First-principles data

compound	symmetry	case	functional	remark	⁷³Ge A-tensor principal component with the smallest absolute value [MHz]	⁷³Ge principal hyperfine coupling constant of intermediate magnitude [MHz]	principal component of A(⁷³Ge) with the largest absolute value [MHz]
diamond-cubic Ge	Fd-3m	W on Ge's site, at the measured lattice, charge -1, spin 1/2, about D2d symmetry, nucleus: Ge with 4 Ge at 2.45 Å, 6.17 Å from the atom with the most spin, mean of 4 alike	HSE	the isotropic part lacks core polarization	-0.89	-0.92	-1.37